First-principles data

At the LDA against the same mixture relaxed again level, TaGe2 (space group P6222) (compare: mixture) shows a LDA energy relative to the mixture of competing phases of -89 meV atom⁻¹.